DFT results

- K2LiCoCl6 in Fm-3m, no. 225: r²SCAN+rVV10 net magnetization 0.00 μB/atom
- CdI in P-3m1, no. 164: r²SCAN+rVV10 net magnetization 0.00 μB/atom
- Ag(AsF6)F in P21/m, no. 11: r2SCAN meta-GGA net magnetization 0.00 μB/atom
- SrNiC2 in Amm2: r2SCAN meta-GGA net magnetization 0.00 μB/atom
- La3URu4 in I-43m, no. 217: GGA-PBE net magnetization 0.00 μB/atom
- CaPd2Cd in Cmcm, no. 63: r2SCAN meta-GGA net magnetization 0.00 μB/atom
- LiCr2O4 in Imma: r2SCAN meta-GGA net magnetization 0.71 μB/atom
- La13Sm3Mg4Cu4 in R3m: r2SCAN meta-GGA (remark: 4f moments left out) net magnetization 0.00 μB/atom
- ZnB2S4 in I-4: GGA-PBE net magnetization 0.00 μB/atom
- LiIn2AlCl6 in Imm2, no. 44: r²SCAN+rVV10 net magnetization 0.00 μB/atom
- L21 Co2FeAl: r2SCAN meta-GGA net magnetization 1.25 μB/atom; vs measured: saturation moment per atom = 1.24 μB (Heusler)
- AgLaOS in P4/nmm: r²SCAN+D4 net magnetization 0.00 μB/atom